## Ag1 Zn2 [P-3m1], on the lattice of PtZn2
DFT (r2SCAN) results
mean distance to the closest neighbouring atom: 2.629 Å
mean bond length between the Ag site and its 12 nearest neighbours: 2.763 Å

## Ag1 O4 Ta1 Tl2 [Cm], on the lattice of KTl2TaO4
hybrid DFT (HSE06) results
mean distance to the closest neighbouring atom: 2.101 Å
mean bond length between the Ag site and its 4 nearest neighbours: 2.461 Å

## C2 Ge1 N4 [Pn-3m], on the lattice of SiC2N4
hybrid DFT (HSE06) results
mean distance to the closest neighbouring atom: 1.248 Å
mean bond length between the Ge site and its 4 nearest neighbours: 1.701 Å

## CuAu-I-type MnPd, +1% biaxial strain in the (001) plane, other dimensions held
DFT (r2SCAN) results
mean distance to the closest neighbouring atom: 2.726 Å
shortest center-to-vertex distance in the Pd coordination polyhedron: 2.726 Å
d_max from Pd to its first coordination shell: 2.920 Å

## N2 S1 Sb1 Ti4 [P-6m2], on the lattice of Ti4AsN2S
DFT (r2SCAN) results
mean distance to the closest neighbouring atom: 2.220 Å
mean bond length between the Sb site and its 6 nearest neighbours: 2.745 Å

## Cu1 Te2 Y1 [R3m], on the lattice of CuInTe2
DFT (r2SCAN) results
mean distance to the closest neighbouring atom: 2.720 Å
mean bond length between the Y site and its 4 nearest neighbours: 2.909 Å

## GaAlP2 [P-4m2], +6.75% shear strain between [100] and [001]
DFT (r2SCAN) results
mean distance to the closest neighbouring atom: 2.334 Å
shortest center-to-vertex distance in the Ga coordination polyhedron: 2.337 Å
d_max from Ga to its first coordination shell: 2.403 Å

## Cd2 Cu1 Ga1 S4 [I-4], on the lattice of CuHg2GaS4
DFT (r2SCAN) results
mean distance to the closest neighbouring atom: 2.368 Å
mean bond length between the Cd site and its 4 nearest neighbours: 2.556 Å

## Pt1 Rh3 [Cmmm], on the lattice of PtPd3
DFT (r2SCAN) results
mean distance to the closest neighbouring atom: 2.767 Å
mean bond length between the Rh site and its 12 nearest neighbours: 2.770 Å

## Hf1 Mo2 Ti2 [R-3m], on the lattice of Ti2TaMo2
DFT (r2SCAN) results
mean distance to the closest neighbouring atom: 2.634 Å
mean bond length between the Hf site and its 14 nearest neighbours: 2.964 Å

## La3N2 [R-3m], on the lattice of Y3N2
r2SCAN+D3(BJ) results
mean distance to the closest neighbouring atom: 2.505 Å
mean first-shell distance ⟨R⟩ for the La site: 2.537 Å

## HgSiF6 [R-3], on the lattice of HgGeF6
DFT-PBEsol results
mean distance to the closest neighbouring atom: 1.784 Å
mean bond length between the Si site and its 6 nearest neighbours: 1.707 Å

## Cu2 Ge4 V1 Zr1 [P4mm], on the lattice of NbVCu2Ge4
DFT-PBEsol results
mean distance to the closest neighbouring atom: 2.514 Å
mean bond length between the Zr site and its 12 nearest neighbours: 2.842 Å

## Mo2 O6 Ta1 Ti1 [R3], on the lattice of TiVMo2O6
DFT (r2SCAN) results
mean distance to the closest neighbouring atom: 2.011 Å
mean bond length between the Ta site and its 6 nearest neighbours: 2.095 Å

## LuTaN2O [Pmc21], on the lattice of LaTaN2O
hybrid DFT (HSE06) results
mean distance to the closest neighbouring atom: 2.040 Å
mean bond length between the Lu site and its 6 nearest neighbours: 2.472 Å

## Zr4AsC2S [P-6m2], on the lattice of Zr4AsN2S
DFT (r2SCAN) results
mean distance to the closest neighbouring atom: 2.412 Å
mean bond length between the C site and its 6 nearest neighbours: 2.326 Å

## HfIr2B2 [I4/mmm], on the lattice of HfCo2B2
DFT (r2SCAN) results
mean distance to the closest neighbouring atom: 2.044 Å
mean bond length between the Ir site and its 4 nearest neighbours: 2.140 Å

## Ca1 F6 W1 [P312], on the lattice of SrWF6
DFT (r2SCAN) results
mean distance to the closest neighbouring atom: 2.023 Å
mean bond length between the Ca site and its 6 nearest neighbours: 2.327 Å

## Mg2Zn2SeTe3 [P-4m2], +2.25% shear strain between [100] and [001]
hybrid DFT (HSE06) results
mean distance to the closest neighbouring atom: 2.651 Å
shortest center-to-vertex distance in the Te coordination polyhedron: 2.650 Å
d_max from Te to its first coordination shell: 2.778 Å

## Ge1 Hf1 O8 Ti2 [Cmmm], on the lattice of HfSn2GeO8
DFT (r2SCAN) results
mean distance to the closest neighbouring atom: 1.986 Å
mean bond length between the Ti site and its 6 nearest neighbours: 2.021 Å

## Li2Tl2STe3 [C2], +1% biaxial strain in the (001) plane, other dimensions held
hybrid DFT (HSE06) results
mean distance to the closest neighbouring atom: 2.616 Å
shortest center-to-vertex distance in the Tl coordination polyhedron: 2.602 Å
d_max from Tl to its first coordination shell: 2.860 Å

## Cu1 Ge3 Ni1 O8 [Cm], -2.25% biaxial strain in the (100) plane, other dimensions held
hybrid DFT (HSE06) results
mean distance to the closest neighbouring atom: 1.862 Å
shortest center-to-vertex distance in the O coordination polyhedron: 1.803 Å
d_max from O to its first coordination shell: 2.081 Å

## TaTi3Sb2P2 [P3m1], on the lattice of ZrTi3Sb2P2
DFT (r2SCAN) results
mean distance to the closest neighbouring atom: 2.572 Å
mean bond length between the Ta site and its 3 nearest neighbours: 2.491 Å

## Al2 Te5 [Cmc2_1], +2% biaxial strain in the (001) plane, other dimensions held
HSE06+D3 results
mean distance to the closest neighbouring atom: 2.658 Å
shortest center-to-vertex distance in the Te coordination polyhedron: 2.566 Å
d_max from Te to its first coordination shell: 3.013 Å